LuRh2Sc in Fm-3m, (110) surface
functional: DFT (r2SCAN)
surface energy: 1.69 J/m²

CuNiSb2 in P-3m1, (02-21) surface, no spin
functional: DFT (r2SCAN)
surface energy: 0.75 J/m²

Hf3Ni5 in Cmcm, (100) surface, no spin
functional: DFT (r2SCAN)
surface energy: 2.17 J/m²

BaAgInSn2 in I-4m2, (112) surface
functional: r2SCAN+rVV10
surface energy: 0.59 J/m²

CoSn2 in I4/mcm, (332) surface
functional: DFT (r2SCAN)
surface energy: 0.82 J/m²

SiZr3 in P42/n, (110) surface
functional: DFT-PBEsol
surface energy: 1.92 J/m²

O6Sn5 in P21/c, (100) surface
functional: r2SCAN+rVV10
surface energy: 0.31 J/m²

Bi2Sb2Te2S in R-3m, (0001) surface
functional: r2SCAN+D4
surface energy: 0.16 J/m²

AgCuAl2O4 in P-6m2, (20-21) surface
functional: r2SCAN+rVV10
remark: may be polar
surface energy: 1.53 J/m²

Ca2Mg2P3 in C2/m, (10-1) surface
functional: DFT (r2SCAN)
surface energy: 0.68 J/m²

F5KTe in Pbcm, (100) surface
functional: r2SCAN+rVV10
surface energy: 0.25 J/m²

mullite-type Al5BO9, (011) surface
functional: r2SCAN+rVV10
remark: may be polar
surface energy: 1.78 J/m²

Ba3Cu4Sb4 in Immm, (411) surface
functional: DFT (r2SCAN)
surface energy: 0.53 J/m²

Pd13S2 in P-1, (211) surface
functional: RPBE
remark: perhaps lowered by a distortion
surface energy: 0.77 J/m²

O14Sc4SnTi3 in R-3m, (21-31) surface
functional: DFT (r2SCAN)
remark: perhaps lowered by a distortion
surface energy: 0.93 J/m²

As6Sn2Sr5 in Pbam, (010) surface
functional: DFT (r2SCAN)
surface energy: 0.63 J/m²